{"formula": "LaF3(0001)", "case": "ligand transfer F* + SiF2Cl2 → Cl* + SiF3Cl, which hands Cl to a top La atom (originally bonded to 9 F), 1.33 nm² cell", "xc": "transition-state theory on RPBE//r2SCAN+rVV10", "remark": "r2SCAN+rVV10 missed its lab check on barriers; a higher saddle may lie on the way; other bonds change too; the saddle covers only a later part of the step", "lg(r/s⁻¹) per free surface site at 150 °C, starting from the gas at a pressure of 1 Torr": -7.5, "lg(r/s⁻¹) per free surface site at 250 °C, starting from the gas at a pressure of 1 Torr": -6.0, "lg(r/s⁻¹) per free surface site at 350 °C, starting from the gas at a pressure of 1 Torr": -5.0}
{"formula": "SiGe (F-43m) at a substitutional Be doping level of 7.3×10²⁰ cm⁻³ (Ge-site dopant fraction x = 3.12%)", "case": "ordered alloy, periodically repeated neutral dopants, lattice constants fixed at the undoped r2SCAN values", "xc": "r²SCAN", "remark": "not checked against measurements", "direction-averaged linear strain of the lattice at zero stress [%]": -0.238, "relative change in lattice parameter per unit dopant concentration [Å^3]": -3.25, "calculated lattice-strain component of ΔEg upon doping [eV]": -0.011}
{"formula": "amorphous In-Ga oxide (In:Ga = 1:2)", "case": "O atom (bonded to 1 In and 2 Ga; 2.72 Å from the defect) at an O vacancy holding two H (charge +2; as one H on metal and a hydroxyl; the missing O was bonded to 3 Ga; nearest metals Ga at 1.8 Å, Ga at 2.3 Å, Ga at 2.7 Å, Ga at 3.0 Å and Ga at 3.0 Å)", "xc": "r²SCAN", "remark": "not checked against measurements; a learned potential made the glass; without the cell's charged background, about 0.2 eV higher per unit of positive charge; with the core hole its sign may differ", "initial-state contribution to the O 1s binding energy shift from the average over O atoms in the defect-free film [eV]": 0.14, "initial-state contribution to the O 1s binding energy shift, referenced to the same atom with no defect present [eV]": 0.06}
{"formula": "α-quartz SiO₂", "sg": "P3₂21", "case": "nearest-neighbor F_O–C_O pair, N↑ − N↓ equivalent to 0 μB at q = +1 and 1 μB at q = 0", "xc": "HSE06 + one-dimensional multiphonon theory", "remark": "depends on where the coupling is taken; such values missed their lab check badly, and real capture can be far faster", "direct multiphonon-emission cross section for valence-band hole capture at room temperature, q = 0 [cm²]": 1.5e-15, "direct multiphonon-emission cross section for valence-band hole capture at 150 K, q = 0 [cm²]": 1.9e-15, "direct multiphonon-emission cross section for valence-band hole capture at 450 K, q = 0 [cm²]": 1.4e-15, "Cp (300 K, direct multiphonon capture, defect charge q = 0 before capture) [cm³/s]": 8.7e-09, "activation energy of the hole capture cross section near 300 K for charge state 0 [eV]": -0.01}
{"formula": "perovskite-type SrZrO₃ in which yttrium replaces 1 of the zirconium atoms and fluorine replaces 1 of the oxygen atoms in 8 formula units", "case": "minimum-energy configuration among those sampled, fully optimized, P1 symmetry, a ≤ b ≤ c in pseudocubic notation", "xc": "r2SCAN+rVV10", "remark": "not checked against measurements; the cell is polar, so this may be a frozen ferroelectric's response; includes local shifts around the defects", "formal-charge ionic polarization [μC/cm²]": 1.4}
{"formula": "H₃O⁺-assisted cleavage of the Si–N bond of Si(NH₂)F₂-NHSiH₃ (a Si3N4 model cluster) by H₃PO₄ in water", "case": "associative route in 1 M pre-associated etchant with 3 extra explicit solvent waters", "xc": "r2SCAN-D4/SMD//B3LYP-D4", "remark": "this method missed its lab check; the change with temperature is unreliable; probably overstates the barrier, as another protonated group would leave first; ωB97M-V's Si-N barriers are far below those from measured etch rates", "log10 of the reaction rate per bond in 1/s from the Eyring equation at 80 °C with the preassociated etchant complex at 1 M": 5.1, "log10 of the reaction rate per bond in 1/s from the Eyring equation at 160 °C with the preassociated etchant complex at 1 M": 6.8}
{"formula": "amorphous-phase TiSi₂O₆", "case": "one Ne atom", "xc": "transition-state theory on PBE0-D3(BJ) on r2SCAN+rVV10 geometries", "remark": "not checked against measurements; a learned potential made the glass; uncertain by an order of magnitude or more; a real film may be far more permeable", "common logarithm of the infinite-dilution permeability in mol m⁻¹ s⁻¹ Pa⁻¹ at T = 25 °C (median of 5 supercells)": -22.4, "common logarithm of the infinite-dilution permeability in mol m⁻¹ s⁻¹ Pa⁻¹ at T = 200 °C (median of 5 supercells)": -19.2, "common logarithm of the infinite-dilution permeability in mol m⁻¹ s⁻¹ Pa⁻¹ at T = 400 °C (median of 5 supercells)": -17.6, "common logarithm of the infinite-dilution permeability in mol m⁻¹ s⁻¹ Pa⁻¹ at T = 900 °C (median of 5 supercells)": -15.9}
{"formula": "polar orthorhombic HfO₂ with Ti substituting for 12.5% of the cations", "case": "uniform cation-plane-crossing switching path through Pbcm (oxygen crosses), (001) film, ε_biax = -2%, one quasirandom Hf₂₈Ti₄O₆₄ cell", "xc": "GGA-PBEsol", "remark": "not checked against measurements", "transition-state energy for polarization switching, relative to the initial polar state [meV per formula unit]": 119.3, "energy offset of the reversed-polarization state from the starting state, without dopant migration [meV per formula unit]": 0.0, "spontaneous polarization Ps (half the switched charge along c) [μC/cm²]": 66.0}
{"formula": "tetragonal TiAlN₂", "sg": "I4₁/amd", "case": "Sᵢ, S kicks out one N and occupies its site, S₂ partial pressure of 1 bar, neglecting compound formation", "xc": "RPBE on rescaled r2SCAN geometries", "remark": "not checked against measurements; the small cell strains the interstitial, raising its energy", "log10 of the equilibrium concentration of dissolved S in atoms per host atom at 100 °C": -77.8, "log10 of the equilibrium concentration of dissolved S in atoms per host atom at 400 °C": -45.4, "log10 of the equilibrium concentration of dissolved S in atoms per host atom at 800 °C": -30.3}
{"formula": "the reaction NH3* + O* → NH2* + OH* on Mo/Si-terminated tetragonal MoSi2(110)", "xc": "r2SCAN+rVV10//rev-vdW-DF2", "remark": "not checked against measurements", "reaction energy relative to isolated adsorbed species, without coadsorbate interactions [eV]": 0.47}
{"formula": "(112̄0)-oriented 180° domain wall in AgI with the wurtzite structure", "case": "armchair polarity inversion boundary", "xc": "LDA on r2SCAN+rVV10 geometries", "remark": "not checked against measurements; the functionals may have ended in unlike forms of the wall; a lower form on the path isn't counted", "wall energy [mJ/m²]": 5.3}
{"formula": "elementary step (CH₃)₂NNH₂* → N(CH₃)₂* + NH₂* on Rh(111) at an F precoverage of 9.9 nm⁻²", "case": "surface cell area 1.01 nm²", "xc": "harmonic transition-state theory on RPBE//rev-vdW-DF2", "remark": "the barrier may be too high, as the path starts above the reactants' lowest state; any barrier to entering the layer is left out; may be too fast, as any rise to the separated fragments isn't counted", "log10 of the reactive sticking probability at 300 °C, assuming no blocking by the layer": -4.7}